{"compound": "ScTiNi (10-10)", "space_group": "#189", "system": "slab thickness = 3.6 Å", "method": "DFT (r2SCAN)", "remark": "doubtful: it includes the strain energy of another functional's geometry", "surface energy [J/m2]": 1.90}
{"compound": "PdAuIn2 (110)", "space_group": "#225", "system": "slab thickness = 4.7 Å", "method": "MACE-MPA-0 (machine-learned potential)", "surface energy [J/m2]": 0.45}
{"compound": "AuCoO2 (11-20)", "space_group": "#166", "system": "slab thickness = 12.9 Å", "method": "r2SCAN+rVV10", "surface energy [J/m2]": 1.66}
{"compound": "EuCdSn (10-10)", "space_group": "#186", "system": "slab thickness = 4.2 Å", "method": "DFT-PBEsol", "surface energy [J/m2]": 1.00}
{"compound": "Bi2O2Se", "space_group": "C2/c", "system": "(100) surface, 4.1 Å film", "method": "BEEF-vdW", "remark": "doubtful: it includes the strain energy of another functional's geometry", "surface energy [J/m2]": 0.23}
{"compound": "AuCu2InSn4 (10-10)", "space_group": "#164", "system": "slab thickness = 11.3 Å", "method": "HSE03", "remark": "doubtful: it includes the strain energy of another functional's geometry", "surface energy [J/m2]": 0.55}
{"compound": "La2WN4 (001)", "space_group": "#70", "system": "slab thickness = 13.1 Å", "method": "r2SCAN+SOC", "remark": "doubtful: it includes the strain energy of another functional's geometry", "surface energy [J/m2]": 1.03}
{"compound": "Mg2Sn2GeO8 (100)", "space_group": "#12", "system": "slab thickness = 15.0 Å", "method": "DFT-PBEsol", "surface energy [J/m2]": 0.78}